Computed values

| Crystal | Space group | System | Method | Remark | Result |
|---|---|---|---|---|---|
| Ge$_{11}$C | No. 5 | Ga-for-Ge substitution (Ga$_{\mathrm{Ge}}$) (site 6 of 6), 1/22 substitution | r2SCAN | - | calculated widest gap near the Fermi level 0.215 eV; calculated gap between filled and empty levels 0.000 eV |
| Hf$_3$ZrIn$_3$ | No. 176 | (0001) surface, t$_{film}$ = 10.0 Å | HISS | doubtful: it includes the strain energy of another functional's geometry | surface energy 1.39 J/m² |